DFT results

According to r2SCAN+rVV10, the stannite-type SnZnAg₂S₄ (001) surface (remark: may be polar) has a surface energy σ of 1.29 J/m2.

According to DFT (r2SCAN), the orthorhombic Al₃Mn (001) surface (#63) has a surface energy σ of 1.26 J/m2.

According to DFT (r2SCAN), the (101) surface of CoNiSi (Pnma) has a surface energy σ of 2.10 J/m2.

According to DFT (r2SCAN), the (100) surface of Fe5Ni7 (P4/mmm) has a surface energy σ of 2.59 J/m2.

According to DFT (r2SCAN), the AlB2-type ScB₂ (10-11) surface has a surface energy σ of 2.45 J/m2.

According to DFT (r2SCAN), the rhombohedral Ti₅Ga₂N₃ (01-12) surface (#166) has a surface energy σ of 1.71 J/m2.

According to DFT (r2SCAN), the monoclinic Al₉Fe₃Y (001) surface (#12) has a surface energy σ of 1.58 J/m2.

At the DFT (r2SCAN) level, the tetragonal Mn₂ErGe₂ (102) surface (#139) shows a surface energy σ of 1.26 J/m2.

According to DFT (r2SCAN), the trigonal AlMg₂Sm₃ (01-11) surface (#164) has a surface energy σ of 1.06 J/m2.

At the DFT (r2SCAN) level, the (100) surface of HfNbO4 (I41md) shows a surface energy σ of 0.94 J/m2.

According to r2SCAN+rVV10, the monoclinic P₄O₇Se (210) surface (#14) has a surface energy σ of 0.18 J/m2.

According to DFT (r2SCAN), the triclinic PtSi₃P₂ (102) surface (#1) (remark: may be polar) has a surface energy σ of 1.33 J/m2.

According to DFT (r2SCAN), the (20-1) surface of Ni4Au2Si7 (C2/m) (no spin) has a surface energy σ of 1.49 J/m2.

According to DFT (r2SCAN), the hexagonal Co₃Mn₂Si (11-21) surface (#194) has a surface energy σ of 2.23 J/m2.

According to DFT (r2SCAN), the cubic Ni₆La₁₂Te (100) surface (#204) (ISPIN = 1) has a surface energy σ of 0.83 J/m2.

According to r2SCAN+rVV10, the CF-type Al₂CaO₄ (100) surface has a surface energy σ of 1.69 J/m2.

According to DFT (r2SCAN), the (10-12) surface of TiVGaN (P-3m1) has a surface energy σ of 2.09 J/m2.

At the DFT (r2SCAN) level, the (110) surface of cubic K2LiAlF6 (Fm-3m) shows a surface energy σ of 0.56 J/m2.

At the DFT (r2SCAN) level, the tetragonal Hf₂N (211) surface (#136) shows a surface energy σ of 2.43 J/m2.

According to DFT (r2SCAN), the tetragonal Ba₂OTe (001) surface (#129) has a surface energy σ of 0.10 J/m2.

At the DFT (r2SCAN) level, the orthorhombic Cr₂Zr (110) surface (#63) shows a surface energy σ of 2.01 J/m2.

At the DFT (r2SCAN) level, the (111) surface of CsCuCoF6 (C2/c) (remark: may be polar) shows a surface energy σ of 0.46 J/m2.

At the DFT (r2SCAN) level, the orthorhombic K₂SiN₂ (130) surface (#72) shows a surface energy σ of 0.36 J/m2.

According to DFT (r2SCAN), the orthorhombic CoLu₄Ge₈ (111) surface (#25) (ISPIN = 1) has a surface energy σ of 1.19 J/m2.